Computed values

HISS gives V_O near an interface of ZrO$_{2}$/SiO$_{2}$/Si(001) (a-ZrO$_{2}$ region, 3.7 Å from interface 3 (second interface of SiO$_{2}$ with ZrO$_{2}$), 3-fold coordinated to Zr) (remark: one site in one model; a lower structure may be missing; the same calculation in HSE06 missed its lab check) a thermodynamic charge-state transition energy (+2/0) from the top of the silicon valence band of 0.71 eV.
HSE06 gives a missing Si atom close to the SiO$_{2}$/Si(111) heterointerface (7.8 Å deep on the Si side of interface 2, 4 Si bonds at the site) (remark: one site in one model; a nearby site is lower; a lower state of another sort isn't counted; this method missed its lab check) a thermodynamic charge-state transition energy (0/-1) from the top of the silicon valence band of 0.80 eV, an E$_{C}$ − E$_{t}$ (0/-1, Si) of 0.32 eV, a thermodynamic transition level ε(0/-1) relative to the valence band maximum of amorphous SiO$_{2}$ of 4.45 eV, a CTL (0/-1) depth below the a-SiO$_{2}$ CBM of 3.02 eV, a thermodynamic charge-state transition energy (-1/-2) from the top of the silicon valence band of 1.00 eV and an E$_{C}$ − E$_{t}$ (-1/-2, Si) of 0.13 eV.
HISS gives B on Si's site with added H near the interface of HfO2 on Si(001) (8.6 Å into the Si from interface 1, the upper (001) face of Si against HfO2) (remark: one site in one model; one charge is only metastable; the same calculation in HSE06 missed its lab check) a thermodynamic charge-state transition energy (0/-1) from the top of the silicon valence band of 1.65 eV.
r²SCAN gives V_Si near the interface of Hf$_{0.5}$Zr$_{0.5}$O$_{2}$-capped SiO$_{2}$ on Si(001) (in Si, d = 7.2 Å from interface 1 (top Si(001) face/SiO$_{2}$), site CN = 4 (Si)) (remark: one site in one model; a nearby site is lower; a lower state of another sort isn't counted; the defect moves or rebonds away from this site; the same calculation in HSE06 missed its lab check) a thermodynamic charge-state transition energy (0/-1) from the top of the silicon valence band of 0.36 eV.